Calculated properties

PBEsol run on Na3In2GaO6 [#12] (remark: without LO-TO splitting) finished: highest-frequency Γ mode without LO–TO splitting = 507 1/cm
r2SCAN run on MgZnO2 [P-4m2], -2% biaxial strain in the (001) plane finished: lattice constant a = 3.165 Å, cell length c = 9.331 Å, calculated density = 4.322 g/cm3, average nearest-neighbour interatomic distance = 1.961 Å, minimum distance from O to its nearest neighbors = 1.953 Å, largest O–ligand distance in the first coordination shell = 1.976 Å
PBEsol run on Al5P3Sb2 [#160] (remark: without LO-TO splitting) finished: highest-frequency Γ mode without LO–TO splitting = 441 1/cm
rev-vdW-DF2 run on SrZn2CdGa [#107] finished: mean density of states in a window of roughly ±0.2 eV centred on EF = 0.448 states/eV per atom
MS0 run on MgTiF6 [#225] finished: E_f = -3.56 eV atom⁻¹
r2SCAN run on Zn4InGaO7 [#194], +1% uniaxial strain along [1-100] finished: atomic volume = 11.8 Å3/atom
PET-OMat-S (machine-learned potential) run on LiMgSeI [#160] finished: softest optical mode frequency at q = 0 (negative if unstable) = 37.39 1/cm, isotropic average of the lattice thermal conductivity tensor at room temperature = 6.068 W/m·K, κL (⊥ c, 300 K) = 7.044 W/m·K, lattice contribution to the c-axis thermal conductivity at room temperature = 4.117 W/m·K, directionally averaged lattice thermal conductivity at room temperature without isotope scattering = 6.195 W/m·K
PBEsol run on NiCu2Al3 [#164] finished: elastic modulus C33 = 300.5 GPa, elastic modulus C44 = 56.46 GPa, orientationally averaged unscreened plasma frequency = 6.577 eV, basal-plane Drude plasma energy ħω_p = 6.708 eV, c-axis unscreened plasma energy = 6.305 eV, (ρλ)_avg over directions = 12.14 10⁻¹⁶ Ω m²
PBEsol run on Ag2CaPbBr6 [#146] finished: B0 = 33 GPa
rVV10 run on TiPtTe4 [#164] finished: mean density of states in a window of roughly ±0.2 eV centred on EF = 0.505 states/eV per atom
r2SCAN run on SnGeO4 [#65], +3% biaxial strain in the (001) plane, other dimensions held finished: calculated Eg (direct) = 1.190 eV
LDA run on Al2NP [#26], -1.5% uniaxial strain along [010] finished: calculated band gap = 0.60 eV